BaHfSiO5 (C2/c)
functional: r²SCAN
mean bond length between the Ba site and its 5 nearest neighbours: 2.655 Å